Formula & System & Theory & Remark & Result \\
\hline
ZrSi$_{2}$ grown by three-step thermal ALD on Si-terminated ZrSi$_{2}$(021) (indexed with c < a < b) from ZrF$_{4}$, SiHCl$_{3}$ and H$_{2}$ in that order & doses: 10 Pa for 2 s then 100 Pa for 10 s then 100 Pa for 10 s, with 5 s purges & a mean-field microkinetic model on r2SCAN+rVV10//rev-vdW-DF2 (worse than guessing on published processes) & this model missed its lab check; some by-products' volatility is assumed; saturation is unsure, as dense layers rebuild the surface; no growth of ZrSi2, with solid ZrF4 favoured; that may be false, as this functional puts deposition too far uphill & net Si loading per cycle at T = 100 °C 0.00 atoms/nm²; net Zr loading per cycle at T = 100 °C 0.00 atoms/nm² \\
thermal ALD of Ti5Si3 on Si/Ti-terminated Ti5Si3(0001) from Ti(N(CH3)2)2Cl2, then SiH2Cl2 & doses: 10 Pa for 2 s then 100 Pa for 10 s, with 5 s purges & a mean-field microkinetic model on r2SCAN+rVV10//rev-vdW-DF2 (worse than guessing on published processes) & this model missed its lab check; growth from the precursor alone may be false; the model has no sink for the precursor's carbon, so any that stays limits growth; some by-products' volatility is assumed; etching, with solid TiC favoured; that may be false, as this functional puts deposition too far uphill; the precursor alone deposits more if its residues can form a compound; not yet steady & net Si loading per cycle at T = 400 °C -0.65 atoms/nm²; net Ti loading per cycle at T = 400 °C -1.1 atoms/nm² \\
thermal ALD of TiSi2 on Si/Ti-terminated C54-TiSi2(131) (axes a < b < c) from TiCpCl3, then Si3H8 & doses: 10 Pa for 2 s then 100 Pa for 10 s, with 5 s purges & a mean-field microkinetic model on rev-vdW-DF2 (worse than guessing on published processes) & this model missed its lab check; the model has no sink for the precursor's carbon, so any that stays limits growth; saturation is unsure, as dense layers rebuild the surface; no growth of TiSi2, with solid C favoured; that may be false, as this functional puts deposition too far uphill & net Si loading per cycle at T = 400 °C 0.00 atoms/nm²; net Ti loading per cycle at T = 400 °C 0.00 atoms/nm² \\
thermal ALD of WSi2 on Si-terminated tetragonal WSi2(112) from W((CH3)3CN)2(N(CH3)2)2, then SiCl4, then H2 & doses: 10 Pa for 2 s then 100 Pa for 10 s then 100 Pa for 10 s, with 5 s purges & a mean-field microkinetic model on r2SCAN+rVV10//rev-vdW-DF2 (worse than guessing on published processes) & this model missed its lab check; growth from the precursor alone may be false; the model has no sink for the precursor's carbon, so any that stays limits growth; some by-products' volatility is assumed; saturation is unsure, as dense layers rebuild the surface; no growth of WSi2, with solid Si3N4 favoured; that may be false, as this functional puts deposition too far uphill & net Si loading per cycle at T = 400 °C 0.018 atoms/nm²; net W loading per cycle at T = 400 °C 0.099 atoms/nm² \\